We ran r²SCAN on V$_{3}$Mo$_{5}$ (#229) (remark: without LO-TO splitting) and found that its highest-frequency Γ mode without LO–TO splitting is 299 cm^-1.

When V$_{3}$Ru$_{2}$Ir (#12) (lattice parameters set to V$_{3}$Co$_{2}$Ir values) is calculated with PET-OMat-S (machine-learned potential) (remark: without LO-TO splitting), the highest-frequency Γ mode without LO–TO splitting is 314 cm^-1.

When RuAsS (P21/c) (on the lattice of RuAsSe) is calculated with r²SCAN (remark: without LO-TO splitting), the highest-frequency Γ mode without LO–TO splitting is 387 cm^-1.

When NaScS$_{2}$ (#160) is calculated with PET-OMat-S (machine-learned potential) (remark: without LO-TO splitting), the highest-frequency Γ mode without LO–TO splitting is 343 cm^-1.